First-principles data

We ran DFT-LDA on tetradymite-type Sb<sub>2</sub>SeTe<sub>2</sub> [R-3m, No. 166] (+1.5% uniaxial strain along [11-20]) and found that its strain-induced change in total energy is 1.234 meV per atom and its longitudinal stress in uniaxial tension (+) or compression (−) is 0.917 GPa.
We ran MACE-MPA-0 (machine-learned potential) on a two-dimensional crystal of TaWS<sub>4</sub> (+0.75% uniaxial strain in its plane, at right angles to a shortest lattice vector) and found that its strain-induced change in total energy is 0.555 meV per atom and its uniaxial membrane stress (negative in compression) is 0.776 N/m.
When Bi2TiAlO6 [Amm2] (+2% uniaxial strain along [010], other dimensions held) is calculated with SevenNet-0 (machine-learned potential), the strain-induced change in total energy is 3.037 meV per atom and the longitudinal stress in uniaxial tension (+) or compression (−) is 3.781 GPa.
We ran GGA-PBE on α2-trititanium aluminide (-2.25% biaxial strain in the (0001) plane) and found that its strain-induced change in total energy is 14.76 meV per atom and its avg. in-plane stress (+ = tension) is -5.877 GPa.